DFT results

10H-SiC (P3m1, no. 156), -0.5% strain applied along the [0001] axis by r2SCAN => E_strain 0.459 meV atom⁻¹, uniaxial normal stress (compression negative) -2.861 GPa
delafossite PdCoO₂ (R3̄m, no. 166), +0.5% strain applied along the [0001] axis by PBEsol => E_strain 0.351 meV atom⁻¹, uniaxial normal stress (compression negative) 2.333 GPa
Al3InSe4 (Pm-3m), -0.8% uniaxial strain along [110] by TM => E_strain 0.141 meV atom⁻¹, uniaxial normal stress (compression negative) -0.237 GPa
monoclinic CsRb₅Au₂Br₄ (C2/m, no. 12), -1.5% biaxial strain in (001), no Poisson relaxation by r2SCAN => E_strain 1.724 meV atom⁻¹, ⟨σ∥⟩ (tension positive) -0.443 GPa
rhombohedral LaAlO3 (R-3c), +2.25% shear strain between [1-100] and [11-20] by PET-MAD-S 1.6 (machine-learned potential) => E_strain 2.185 meV atom⁻¹, shear stress 2.961 GPa
γ-H₄NBr (P4/nmm, no. 129), ε = +1.5% along [100], all other strain components zero by PET-OMAD-S+D3(BJ) (machine-learned potential) => E_strain 0.222 meV atom⁻¹, uniaxial normal stress (compression negative) 0.411 GPa
orthorhombic Co₄AlIn₂Ge (Pmmm, no. 47), +4.5% biaxial strain in (001), no Poisson relaxation by CHGNet 0.3.0 (machine-learned potential) => E_strain 46.69 meV atom⁻¹, ⟨σ∥⟩ (tension positive) 11.16 GPa
tetragonal AgHg₂InSe₄ (I4̄2m, no. 121), (001) in-plane biaxial strain of -3% by r2SCAN => E_strain 6.213 meV atom⁻¹, ⟨σ∥⟩ (tension positive) -1.180 GPa
MgO2 (Pa-3), -3% biaxial strain in the (001) plane by optB88-vdW => E_strain 17.51 meV atom⁻¹, ⟨σ∥⟩ (tension positive) -9.802 GPa
CsAg2RhF6 (R-3), +0.8% uniaxial strain along [11-20] by rev-vdW-DF2 => E_strain 0.160 meV atom⁻¹, uniaxial normal stress (compression negative) 0.320 GPa
CdZn4Se4Te (R3m), -1.6% biaxial strain in the (11-20) plane by SevenNet-l3i5 (machine-learned potential) => E_strain 3.629 meV atom⁻¹, ⟨σ∥⟩ (tension positive) -1.409 GPa
orthorhombic LaLuCo₂Si₂ (Imma, no. 74), -2.4% strain applied along the [100] axis by r2SCAN => E_strain 7.128 meV atom⁻¹